First-principles data

RaBaBi (space group I4/mmm) | r2SCAN | r2SCAN logarithmically averaged phonon energy ħω_log: 5.6 meV | twice the first moment of the Eliashberg function α²F(ω): 12 meV²